DFT results

| formula | symmetry | system | theory | remark | energy relative to the I41/a structure [meV/atom] |
|---|---|---|---|---|---|
| HfZrO$_4$ | R-3m | - | PBEsol | - | 21.45 |
| MgCu$_2$O$_4$ | Fd-3m | - | LDA | doubtful | 145.9 |
| tetragonal scheelite BiVO4 | I41/a | started as C2/c | PBEsol | doubtful: it includes the strain energy of another functional's geometry | -0.010 |